Within ωB97M(2)//PBE0-D3(BJ), the gas-phase reaction Ta(tBu)F4 → TaF4 + tBu is found to have a bond dissociation enthalpy at 298 K of 261.5 kJ mol⁻¹.
Within CCSD(T)//PBE0-D3(BJ), the gas-phase reaction TaMe2 → TaMe + Me (remark: a ground state's spin is unsure) is found to have a bond dissociation enthalpy at 298 K of 293.8 kJ mol⁻¹.
Within PBE0-D3(BJ), the gas-phase reaction MoOCl3 → MoOCl2 + Cl is found to have a bond dissociation enthalpy at 298 K of 325.8 kJ mol⁻¹ and a reaction entropy at a temperature of 298 K and a pressure of 1 bar of 128 J/(mol K).
Within PBE0-D3(BJ), the gas-phase reaction Al(dmamp)3 → Al(dmamp)2 + dmamp (dmamp: 1-dimethylamino-2-methyl-2-propoxo) (remark: not checked against measurements) is found to have a bond dissociation enthalpy at 298 K of 469.2 kJ mol⁻¹ and a reaction entropy at a temperature of 298 K and a pressure of 1 bar of 227 J/(mol K).
the gas-phase reaction NiCl → Ni + Cl was studied in CCSD(T)//PBE0-D3(BJ) (remark: a ground state's spin is unsure; a large T1 diagnostic), where its bond dissociation enthalpy at 298 K equals 341.6 kJ mol⁻¹.
the gas-phase reaction BBr3(NMe3) → BBr3 + NMe3 was studied in CCSD(T)//PBE0-D3(BJ), where its bond dissociation enthalpy at 298 K equals 148.0 kJ mol⁻¹.
the gas-phase reaction CF2Cl2 → CFCl2 + F was studied in CCSD(T)//PBE0-D3(BJ), where its bond dissociation enthalpy at 298 K equals 475.2 kJ mol⁻¹.
Within ωB97M-V//PBE0-D3(BJ), the gas-phase reaction BCpCl2 → BCl2 + Cp (remark: not checked against measurements) is found to have a bond dissociation enthalpy at 298 K of 363.6 kJ mol⁻¹, a ΔG_rxn at 298 K and 1 bar of 309 kJ mol⁻¹, a ΔG_rxn at 500 K and 1 bar of 271 kJ mol⁻¹ and a ΔG_rxn at 700 K and 1 bar of 233 kJ mol⁻¹.
Within ωB97M-V//PBE0-D3(BJ), the gas-phase reaction GeHBr3 → GeBr3 + H is found to have a bond dissociation enthalpy at 298 K of 310.8 kJ mol⁻¹, a ΔG_rxn at 298 K and 1 bar of 275 kJ mol⁻¹, a ΔG_rxn at 500 K and 1 bar of 250 kJ mol⁻¹ and a ΔG_rxn at 700 K and 1 bar of 225 kJ mol⁻¹.
Within ωB97M(2)//PBE0-D3(BJ), the gas-phase reaction Ba(guan)2 → Ba(guan) + guan (guan: N,N'-diisopropyl-2-dimethylamidoguanidinato) (remark: not checked against measurements) is found to have a bond dissociation enthalpy at 298 K of 378.8 kJ mol⁻¹.
the gas-phase reaction Ti(NHtBu)(OMe)3 → Ti(OMe)3 + NHtBu was studied in ωB97M(2)//PBE0-D3(BJ) (remark: not checked against measurements), where its bond dissociation enthalpy at 298 K equals 325.5 kJ mol⁻¹.
the gas-phase reaction Ga(OEt) → Ga + OEt was studied in CCSD(T)//PBE0-D3(BJ) (remark: not checked against measurements), where its bond dissociation enthalpy at 298 K equals 400.5 kJ mol⁻¹.
the gas-phase reaction GaH3(CO) → GaH3 + CO was studied in PBE0-D3(BJ) (remark: this method missed its lab check), where its bond dissociation enthalpy at 298 K equals 38.3 kJ mol⁻¹ and its reaction entropy at a temperature of 298 K and a pressure of 1 bar equals 118 J/(mol K).
Within PBE0-D3(BJ), the gas-phase reaction Hf(NMe2)2(OH)2 → Hf(NMe2)(OH)2 + NMe2 (remark: not checked against measurements) is found to have a bond dissociation enthalpy at 298 K of 358.1 kJ mol⁻¹ and a reaction entropy at a temperature of 298 K and a pressure of 1 bar of 171 J/(mol K).
Within PBE0-D3(BJ), the gas-phase reaction GaCl2(acac) → GaCl2 + acac (acac: acetylacetonato) (remark: not checked against measurements) is found to have a bond dissociation enthalpy at 298 K of 422.4 kJ mol⁻¹ and a reaction entropy at a temperature of 298 K and a pressure of 1 bar of 215 J/(mol K).
Within r²SCAN-D4//PBE0-D3(BJ), the gas-phase reaction ZnCl(NHtBu) → ZnCl + NHtBu (remark: not checked against measurements) is found to have a bond dissociation enthalpy at 298 K of 299.2 kJ mol⁻¹.